Calculated properties

At the HSE06 on r2SCAN geometries level, an O atom (neighbours Ga at 1.80 Å (which has 4 O), Ga at 1.90 Å (4 O), Zn at 2.01 Å (5 O); 3.42 Å from the defect) at an O vacancy holding two H (charge 0; as two H on metals; the missing O was bonded to 4 In; nearest metals In at 2.1 Å, In at 2.3 Å, In at 2.3 Å, In at 2.5 Å and Zn at 3.5 Å) in low-density non-crystalline InGaZnO4 (mass density 5.53 g/cm³) (remark: such values missed their lab check; a learned potential made the glass; the structure isn't a minimum in HSE06) shows a nuclear quadrupole coupling constant C_Q of ¹⁷O of 5.31 MHz and a quadrupole asymmetry parameter η of 0.69.
According to r2SCAN, an O atom (bonded to 3 In and 1 Ga; 2.81 Å from the defect) at an O vacancy holding one H (charge +1; as H on metal; the missing O was bonded to 3 In and 1 Ga; nearest metals Ga at 1.8 Å, In at 2.3 Å, In at 2.4 Å, In at 2.8 Å and In at 3.7 Å) in amorphous In-Ga oxide (In:Ga = 3:1) (remark: such values missed their lab check; a learned potential made the glass) has a nuclear quadrupole coupling constant C_Q of ¹⁷O of 2.66 MHz and a quadrupole asymmetry parameter η of 0.51.